Calculated properties

Task: estimate the r2SCAN result for an N dangling bond (backed by two Si) near the interface of SiO2 on Si3N4 (model 2) (1.6 Å into the amorphous Si3N4 from interface 2) (remark: one site in one model; one charge is only metastable; the same calculation in HSE06 missed its lab check).
Answer: (+1/0) charge transition level above the a-Si3N4 VBM -1.33 eV

Task: estimate the r2SCAN result for a-Al2O3/a-Si3N4 interface with a nearby nitrogen vacancy (3-coordinated site (all Si) in amorphous Si3N4, 1.2 Å away from interface 2) (remark: one site in one model; a metastable level in HSE06; the defect moves or rebonds away from this site; the same calculation in HSE06 missed its lab check).
Answer: (+1/0) charge transition level above the a-Si3N4 VBM 1.78 eV and (0/-1) charge transition level above the a-Si3N4 VBM 1.57 eV